When the recoil ejection of F from the surface of initially clean asymmetric-dimer Si(100)-p(2×2) with F added to a coverage of 10.2 × 10¹⁴ atoms/cm² (kick along the outward normal to the F atom, which has 1 F-Si bond to the surface and is outermost, 1.18 nm² cell at 0 K) is calculated with r²SCAN molecular dynamics (remark: this method missed its lab check on differences between elements' cohesive energies; from the kinematics of one elastic head-on hit from behind, so not a sputtering threshold), the min. He ion impact energy for threshold recoil is 11.7 eV, the min. Ne ion impact energy for threshold recoil is 6.73 eV, the min. Ar ion impact energy for threshold recoil is 7.70 eV, the min. Kr ion impact energy for threshold recoil is 11.2 eV, the min. Xe ion impact energy for threshold recoil is 15.2 eV and the incident e⁻ energy at the onset of ejection by direct momentum transfer is 55.2 keV.
We ran r²SCAN molecular dynamics on the recoil ejection of Cl from the surface of α-cristobalite SiO2(101) with 4.9 single silanols per nm², then modified (added HCl: 0.6 per nm²) (kick along the outward normal to the Cl atom, which has 1 Cl-Si bond to the surface and lies 1.59 Å below the highest atom, 1.63 nm² cell at 0 K) (remark: not checked against measurements; from the kinematics of one elastic head-on hit from behind, so not a sputtering threshold) and found that its min. He ion impact energy for threshold recoil is 18.1 eV, its min. Ne ion impact energy for threshold recoil is 7.14 eV, its min. Ar ion impact energy for threshold recoil is 6.63 eV, its min. Kr ion impact energy for threshold recoil is 7.90 eV, its min. Xe ion impact energy for threshold recoil is 9.86 eV and its incident e⁻ energy at the onset of ejection by direct momentum transfer is 97.4 keV.
We ran r²SCAN molecular dynamics on the recoil ejection of F from the surface of initially bare TiN(100), then modified (N replaced by 3 F: 5.6 per nm²) (kick along the outward normal to the F atom, which has 1 F-Ti bond to the surface and lies 0.02 Å below the highest atom, 0.71 nm² cell at 0 K) (remark: not checked against measurements; the fragment may still share charge with the slab where its flight was stopped; from the kinematics of one elastic head-on hit from behind, so not a sputtering threshold) and found that its min. He ion impact energy for threshold recoil is 14.2 eV, its min. Ne ion impact energy for threshold recoil is 8.17 eV, its min. Ar ion impact energy for threshold recoil is 9.34 eV, its min. Kr ion impact energy for threshold recoil is 13.5 eV, its min. Xe ion impact energy for threshold recoil is 18.5 eV and its incident e⁻ energy at the onset of ejection by direct momentum transfer is 66.3 keV.
We ran r²SCAN molecular dynamics on the recoil ejection of O from the surface of fluorinated (-111)-oriented surface of monoclinic-phase HfO2 with fluorine at 18.3 atoms per square nanometre (kick 25° from the outward normal at a random open azimuth to the O atom, which has 3 O-Hf bonds to the surface and lies 1.84 Å below the highest atom, 1.31 nm² cell at 0 K) (remark: not checked against measurements; from the kinematics of one elastic head-on hit from behind, so not a sputtering threshold) and found that its min. He ion impact energy for threshold recoil is 17.6 eV, its min. Ne ion impact energy for threshold recoil is 11.5 eV, its min. Ar ion impact energy for threshold recoil is 13.8 eV, its min. Kr ion impact energy for threshold recoil is 21.0 eV, its min. Xe ion impact energy for threshold recoil is 29.2 eV and its incident e⁻ energy at the onset of ejection by direct momentum transfer is 76.6 keV.
We ran r²SCAN molecular dynamics on the recoil ejection of Al from the surface of bare AlN(10-10) surface (kick along the outward normal to the Al atom, which has 3 Al-N bonds to the surface and lies 0.21 Å below the highest atom, 0.93 nm² cell at 0 K) (remark: not checked against measurements; from the kinematics of one elastic head-on hit from behind, so not a sputtering threshold) and found that its min. He ion impact energy for threshold recoil is 30.5 eV, its min. Ne ion impact energy for threshold recoil is 14.0 eV, its min. Ar ion impact energy for threshold recoil is 14.3 eV, its min. Kr ion impact energy for threshold recoil is 18.6 eV, its min. Xe ion impact energy for threshold recoil is 24.3 eV and its incident e⁻ energy at the onset of ejection by direct momentum transfer is 148 keV.
When the recoil ejection of F from the surface of clean W(110) + 4.7 F/nm² (kick along the outward normal to the F atom, which has 2 F-W bonds to the surface and is outermost, 0.85 nm² cell at 0 K) is calculated with r²SCAN molecular dynamics (remark: this method missed its lab check on differences between elements' cohesive energies; the fragment may still share charge with the slab where its flight was stopped; may be off, as the trajectory didn't conserve energy well; from the kinematics of one elastic head-on hit from behind, so not a sputtering threshold), the min. He ion impact energy for threshold recoil is 9.61 eV, the min. Ne ion impact energy for threshold recoil is 5.53 eV, the min. Ar ion impact energy for threshold recoil is 6.33 eV, the min. Kr ion impact energy for threshold recoil is 9.17 eV, the min. Xe ion impact energy for threshold recoil is 12.5 eV and the incident e⁻ energy at the onset of ejection by direct momentum transfer is 45.8 keV.
When the recoil ejection of Cl from the surface of initially bare Al(111), then modified (added Cl: 4.8 per nm²) (kick along the outward normal to the Cl atom, which has 1 Cl-Al bond to the surface and is outermost, 0.83 nm² cell at 0 K) is calculated with r²SCAN molecular dynamics (remark: this method missed its lab check on differences between elements' cohesive energies; from the kinematics of one elastic head-on hit from behind, so not a sputtering threshold), the min. He ion impact energy for threshold recoil is 17.4 eV, the min. Ne ion impact energy for threshold recoil is 6.87 eV, the min. Ar ion impact energy for threshold recoil is 6.37 eV, the min. Kr ion impact energy for threshold recoil is 7.60 eV, the min. Xe ion impact energy for threshold recoil is 9.48 eV and the incident e⁻ energy at the onset of ejection by direct momentum transfer is 93.9 keV.
When the recoil ejection of Pd from the surface of bare Pd(110) (kick along the outward normal to the Pd atom, which has 7 Pd-Pd bonds to the surface and is outermost, 0.86 nm² cell at 0 K) is calculated with r²SCAN molecular dynamics (remark: this method missed its lab check on differences between elements' cohesive energies; r2SCAN probably overstates the slab's magnetism; from the kinematics of one elastic head-on hit from behind, so not a sputtering threshold), the min. He ion impact energy for threshold recoil is 35.0 eV, the min. Ne ion impact energy for threshold recoil is 9.11 eV, the min. Ar ion impact energy for threshold recoil is 6.15 eV, the min. Kr ion impact energy for threshold recoil is 4.96 eV, the min. Xe ion impact energy for threshold recoil is 4.94 eV and the incident e⁻ energy at the onset of ejection by direct momentum transfer is 198 keV.
When the recoil ejection of As from the surface of bare In0.5Ga0.5As(110) surface (kick along the outward normal to the As atom, which has 2 As-In and 1 As-Ga bonds to the surface and is outermost, 1.46 nm² cell at 0 K) is calculated with r²SCAN molecular dynamics (remark: not checked against measurements; from the kinematics of one elastic head-on hit from behind, so not a sputtering threshold), the min. He ion impact energy for threshold recoil is 35.7 eV, the min. Ne ion impact energy for threshold recoil is 10.3 eV, the min. Ar ion impact energy for threshold recoil is 7.57 eV, the min. Kr ion impact energy for threshold recoil is 6.89 eV, the min. Xe ion impact energy for threshold recoil is 7.42 eV and the incident e⁻ energy at the onset of ejection by direct momentum transfer is 197 keV.
When the recoil ejection of Cl from the surface of clean Ru(0001) + 4.0 Cl/nm² (kick along the outward normal to the Cl atom, which has 3 Cl-Ru bonds to the surface and is outermost, 0.76 nm² cell at 0 K) is calculated with r²SCAN molecular dynamics (remark: this method missed its lab check on differences between elements' cohesive energies; from the kinematics of one elastic head-on hit from behind, so not a sputtering threshold), the min. He ion impact energy for threshold recoil is 10.8 eV, the min. Ne ion impact energy for threshold recoil is 4.28 eV, the min. Ar ion impact energy for threshold recoil is 3.97 eV, the min. Kr ion impact energy for threshold recoil is 4.73 eV, the min. Xe ion impact energy for threshold recoil is 5.91 eV and the incident e⁻ energy at the onset of ejection by direct momentum transfer is 60.4 keV.
When the recoil ejection of Br from the surface of initially bare Cu(111), then modified (added Br: 9.1 per nm²) (kick along the outward normal to the Br atom, which has 1 Br-Cu bond to the surface and is outermost, 0.66 nm² cell at 0 K) is calculated with r²SCAN molecular dynamics (remark: this method missed its lab check on differences between elements' cohesive energies; from the kinematics of one elastic head-on hit from behind, so not a sputtering threshold), the min. He ion impact energy for threshold recoil is 15.9 eV, the min. Ne ion impact energy for threshold recoil is 4.49 eV, the min. Ar ion impact energy for threshold recoil is 3.25 eV, the min. Kr ion impact energy for threshold recoil is 2.89 eV, the min. Xe ion impact energy for threshold recoil is 3.07 eV and the incident e⁻ energy at the onset of ejection by direct momentum transfer is 96.2 keV.
We ran r²SCAN molecular dynamics on the recoil ejection of Re from the surface of bare Re(0001) slab (kick along the outward normal to the Re atom, which has 9 Re-Re bonds to the surface and is outermost, 0.79 nm² cell at 0 K) (remark: this method missed its lab check on differences between elements' cohesive energies; from the kinematics of one elastic head-on hit from behind, so not a sputtering threshold) and found that its min. He ion impact energy for threshold recoil is 134 eV, its min. Ne ion impact energy for threshold recoil is 31.3 eV, its min. Ar ion impact energy for threshold recoil is 19.0 eV, its min. Kr ion impact energy for threshold recoil is 12.9 eV, its min. Xe ion impact energy for threshold recoil is 11.4 eV and its incident e⁻ energy at the onset of ejection by direct momentum transfer is 593 keV.
When the recoil ejection of C from the surface of bare WC(0001), ending in W (kick along the outward normal to the C atom, which has 6 C-W bonds to the surface and lies 1.35 Å below the highest atom, 0.88 nm² cell at 0 K) is calculated with r²SCAN molecular dynamics (remark: not checked against measurements; r2SCAN probably overstates the slab's magnetism; it probably has to squeeze past another atom; from the kinematics of one elastic head-on hit from behind, so not a sputtering threshold), the min. He ion impact energy for threshold recoil is 16.3 eV, the min. Ne ion impact energy for threshold recoil is 13.1 eV, the min. Ar ion impact energy for threshold recoil is 17.2 eV, the min. Kr ion impact energy for threshold recoil is 27.9 eV, the min. Xe ion impact energy for threshold recoil is 39.9 eV and the incident e⁻ energy at the onset of ejection by direct momentum transfer is 63.2 keV.
When the recoil ejection of O from the surface of bare anatase TiO2(101) (kick along the outward normal to the O atom, which has 3 O-Ti bonds to the surface and lies 0.64 Å below the highest atom, 1.16 nm² cell at 0 K) is calculated with r²SCAN molecular dynamics (remark: not checked against measurements; from the kinematics of one elastic head-on hit from behind, so not a sputtering threshold), the min. He ion impact energy for threshold recoil is 15.3 eV, the min. Ne ion impact energy for threshold recoil is 9.96 eV, the min. Ar ion impact energy for threshold recoil is 12.0 eV, the min. Kr ion impact energy for threshold recoil is 18.3 eV, the min. Xe ion impact energy for threshold recoil is 25.4 eV and the incident e⁻ energy at the onset of ejection by direct momentum transfer is 67.2 keV.